[HSE06 hybrid DFT] SnPb2Si13 in P-42m, +1.2% biaxial strain in the (001) plane: calculated band-gap energy = 0.37 eV
[HSE06 hybrid DFT] Ca2BiI in #166, P2/m order with 50% unlike pairs: calculated band-gap energy = 1.68 eV
[r2SCAN+rVV10] CuPtNi2Al2 in #38, +0.8% uniaxial strain along [001]: calculated band-gap energy = 0.00 eV
[BEEF-vdW] IrCo2Pt2 in #85, on the lattice of IrCo2Ni2: calculated band-gap energy = 0.00 eV
[DD-RSH-CAM] Rb3NbSe3Te in Cm, Cm order with 53% unlike pairs: calculated band-gap energy = 3.36 eV
[rMS-RPBEl] IrNi5 in P-62m, -1.5% biaxial strain in the (0001) plane: calculated band-gap energy = 0.00 eV
[r2SCAN meta-GGA] C5H6O2 in #14, at 1.5 GPa: calculated band-gap energy = 2.97 eV
[revTPSS] Ca3AsBrCl2 in P4/mmm: calculated band-gap energy = 1.83 eV
[r2SCAN meta-GGA] Ni5InSn2 in #160, at 2 GPa: calculated band-gap energy = 0.00 eV
[HSE06 hybrid DFT] Cd2Hg2ZnSe3S2 in #8, +1% biaxial strain in the (100) plane: calculated band-gap energy = 1.00 eV
[DFT-LDA] PtAgCuAl in #47, +1.6% biaxial strain in the (001) plane, other dimensions held: calculated band-gap energy = 0.00 eV
[HSE06 hybrid DFT] SnAu2InBi in P3m1: calculated band-gap energy = 0.00 eV
[r2SCAN meta-GGA] Ba2MnTaO6 in #225, on the lattice of Ba2YbTaO6: calculated band-gap energy = 0.00 eV
[PBE0] InGaAlP3 in #156, on the lattice of InGaAlAs3: calculated band-gap energy = 1.98 eV
[HSE06@PBE] AuCl3 in #14, +3% biaxial strain in the (001) plane: calculated band-gap energy = 2.49 eV
[GW (G₀W₀@HSE06)] CdIn2GeP4 in #121, on the lattice of CdIn2GeAs4: calculated band-gap energy = 0.92 eV